[MACE-MPA-0 (machine-learned potential)] rhombohedral Y₄SeS₂ [R3̄m]: bulk elastic modulus = 69 GPa
[PET-OMAD-S (machine-learned potential)] monoclinic ordered Al₁.₅Ga₀.₅S₂Te [Cm]: bulk elastic modulus = 24 GPa
[PET-OMat-S (machine-learned potential)] monoclinic Sr₂AuZn [P2₁/m]: bulk elastic modulus = 29 GPa
[AM05] rhombohedral BiTlF₆ [R3̄]: bulk elastic modulus = 19 GPa
[PET-MAD-S 1.6 (machine-learned potential)] monoclinic La₈Au₂Ag [C2/m]: bulk elastic modulus = 31 GPa
[rev-vdW-DF2] orthorhombic ordered CrSeCl₀.₅I₀.₅ [Pmm2]: bulk elastic modulus = 30 GPa
[PET-OMat-S (machine-learned potential)] tetragonal Cr₂NiAg [P4/mmm]: bulk elastic modulus = 189 GPa
[GGA-PBEsol] trigonal K₂LiCrH₆ [P3̄m1]: bulk elastic modulus = 17 GPa
[GGA-PBEsol] trigonal Sr₃Li₂Zn₂Sb₄ [P3̄m1]: bulk elastic modulus = 40 GPa
[PET-OMAD-S (machine-learned potential)] tetragonal ordered Zn₀.₅Cd₀.₂₅Hg₀.₂₅Se [I4̄2m]: bulk elastic modulus = 56 GPa
[r²SCAN] Sc4PtAuAg6 [I4mm]: bulk elastic modulus = 108 GPa
[HSE] tetragonal Fe₂CoGe [P4/mmm] (remark: doubtful): bulk elastic modulus = 131 GPa
[PET-MAD-S 1.6 (machine-learned potential)] rhombohedral Na₄CaBi₂ [R3̄m]: bulk elastic modulus = 23 GPa
[SevenNet-l3i5 (machine-learned potential)] rhombohedral ordered RbPbAs₀.₅P₀.₅ [R3m]: bulk elastic modulus = 20 GPa
[rev-vdW-DF2] CaO: bulk elastic modulus = 113 GPa; vs observed: bulk modulus 111 GPa (halite, static compression)
[PET-MAD-S 1.6+D3(BJ) (machine-learned potential)] tetragonal RbAuC₂ [P4/mmm]: bulk elastic modulus = 38 GPa
[HSE] orthorhombic Y₂TaP₃O [Immm]: bulk elastic modulus = 121 GPa
[GGA-PBEsol] tetragonal Ru₂NiPdSi₂ [P4/mmm]: bulk elastic modulus = 226 GPa
[MACE-MPA-0 (machine-learned potential)] hexagonal SrPtPb [P6₃/mmc]: bulk elastic modulus = 47 GPa
[r²SCAN] orthorhombic Hf₂ZrVN₄ [Pmmm]: bulk elastic modulus = 260 GPa
[MACE-MPA-0 (machine-learned potential)] tetragonal Sr₂CdAl₇ [P4̄m2]: bulk elastic modulus = 52 GPa
[SevenNet-l3i5 (machine-learned potential)] FeZn5Cd [Ama2]: bulk elastic modulus = 89 GPa
[rVV10] trigonal ordered Zr₀.₂Ti₀.₈S₂ [P3̄m1]: bulk elastic modulus = 41 GPa
[HSE] tetragonal Li₂BaCrO₄ [I4̄2m]: bulk elastic modulus = 82 GPa